DFT results

According to DFT-r2SCAN, the (110) surface of PtZnIn [F-43m] (4.3 Å film) has a work function of 4.5 eV. At the DFT (LDA) level, ordered Sc0.5Ga0.5N [R-3m] shows a calculated widest DOS gap near the Fermi level E_F of 1.290 eV and a calculated energy of the lowest unoccupied state relative to the highest occupied state of 1.290 eV. According to rev-vdW-DF2, GaPdBa [P6_3/mmc] has an average DOS within approximately ±0.4 eV of the Fermi level of 0.779 states/eV per atom, a VRH shear modulus G of 9.33 GPa, a VRH-averaged elastic modulus E of 26.30 GPa, a second-order elastic constant C11 of 72.42 GPa, a second-order elastic constant C12 of 59.84 GPa and a second-order elastic constant C13 of 33.55 GPa. According to DFT-r2SCAN, a neutral oxygen vacancy (3-fold site) in ReIn6O12 [R-3] (38-atom simulation cell) has a mean outward NN displacement Δr around the defect of 0.161 angstrom and a largest displacement of a host atom of 0.782 angstrom.